crystal	symmetry	theory	result
orthorhombic B2MnW2	Immm	DFT-r2SCAN	resistivity times mean free path along worst axis 10.4 ×10⁻¹⁶ Ω m²; spin polarisation of current -24 %
monoclinic Ba2NbO6Sr	C2/m	DFT-r2SCAN	resistivity times mean free path along worst axis 68.6 ×10⁻¹⁶ Ω m²; spin polarisation of current -100 %
Y2InC	R-3m	DFT-r2SCAN	resistivity times mean free path along worst axis 37.5 ×10⁻¹⁶ Ω m²
tetragonal BiS4Sc8	I4/m	DFT-r2SCAN	resistivity times mean free path along worst axis 55.8 ×10⁻¹⁶ Ω m²
PtAgZn2	Pmmm	DFT-r2SCAN	resistivity times mean free path along worst axis 11.6 ×10⁻¹⁶ Ω m²
ZrCrIn5	P4/mmm	DFT-r2SCAN	resistivity times mean free path along worst axis 53.1 ×10⁻¹⁶ Ω m²
monoclinic Co7Pt3	C2/m	DFT-r2SCAN	resistivity times mean free path along worst axis 12.1 ×10⁻¹⁶ Ω m²; spin polarisation of current 58 %
rhombohedral AlHf2Mn3	R-3m	DFT-r2SCAN	resistivity times mean free path along worst axis 24.4 ×10⁻¹⁶ Ω m²
tetragonal AsSiV	P4/nmm	DFT-r2SCAN	resistivity times mean free path along worst axis 65.6 ×10⁻¹⁶ Ω m²
tetragonal CaPd4Si4	P42/nmc	DFT-r2SCAN	resistivity times mean free path along worst axis 21.2 ×10⁻¹⁶ Ω m²
rhombohedral CaLa2Zn9	R-3m	DFT-r2SCAN	resistivity times mean free path along worst axis 14.1 ×10⁻¹⁶ Ω m²
monoclinic Ag2CoSc8	Cm	DFT-r2SCAN	resistivity times mean free path along worst axis 53.6 ×10⁻¹⁶ Ω m²; spin polarisation of current -4 %